rev-vdW-DF2//r2SCAN+rVV10 gives the reaction S(g) → S(surface) on Nb(110) surface carrying 13.0 adsorbed sulfur atoms per nm², with no termination before adsorption (periodic surface cell, 0.92 nm² in area) (remark: r2SCAN+rVV10 missed its lab check; a rebuilt layer, which a real surface needn't reach) a mean energy of reaction for building up this coverage from zero of -5.75 eV.
PBE0-D3(BJ) on r2SCAN+rVV10 geometries predicts that one H2 molecule in a-In2O3 (most favorable site in one cell, center to nearest glass atom 2.06 Å before insertion, shortest contact after insertion 1.80 Å for H–O) (remark: not checked against measurements; a learned potential made the glass; for the intact gas, which may also react with the glass) has a binding energy of the dissolved species in the host (free gas as zero, negative if bound) of -0.04 eV.
r2SCAN gives Ta on Hf's site next to Y on Hf's site in monoclinic HfO2 (P21/c) (in its lowest form at each charge) (remark: not checked against measurements) a lowest principal value of the force dipole tensor at defect charge q = 0 (positive when it dilates the crystal) of 2.4 eV, a second-largest principal component of the elastic dipole tensor for charge state 0 (positive if the defect expands the lattice) of 4.2 eV and a largest principal value of the elastic dipole tensor in charge state 0 (positive for lattice expansion) of 7.6 eV.
LDA gives (Nd, Al) co-substituted perovskite CaTiO3 (2 Nd on Ca sites and 2 Al on Ti sites per 8 formula units) (one special quasirandom structure relaxed to zero stress, space group Pm, pseudocubic a ≤ b ≤ c) (remark: not checked against measurements) a unit-cell dimension a of 3.756 Å, a unit-cell edge length b of 3.763 Å, a c-axis lattice constant of 3.766 Å and a formula unit volume Vfu of 53.22 Å3.